formula & case & theory & remark & change in the vacuum level from the unmodified surface, with potentials aligned deep in the slab [eV] \\
\hline
initially adsorbate-free p(2×2) buckled-dimer Si₀.₅Ge₀.₅(100), bearing 8.2 adsorbed H atoms per nm² & periodic surface cell, 1.23 nm² in area & HSE06//r²SCAN+rVV10 & a rebuilt layer, which a real surface needn't reach; one random arrangement of the alloy; r2SCAN+rVV10 missed its lab check on level shifts & -0.26 \\
a rearranged form of bare β-Si3N4(0001), after adsorbing 12.0 H per nm² & 1.50 nm² cell & r²SCAN+rVV10 & a rebuilt layer, which a real surface needn't reach & -1.41 \\